Computed values

- a-InGaZnO4 cooled at a rate of 3 × 10¹² K/s, O atom (bonded to 2 In, 1 Ga and 1 Zn; 3.63 Å from the defect) at an O vacancy (charge 0; the missing O was bonded to 1 In, 1 Ga and 2 Zn; nearest metals In at 1.5 Å, Ga at 1.8 Å, Zn at 2.2 Å, Zn at 2.7 Å and Ga at 3.5 Å): LAK on r2SCAN geometries (remark: such values missed their lab check; a learned potential made the glass; includes a lasting rearrangement of the glass) NQCC C_Q for ¹⁷O 3.54 MHz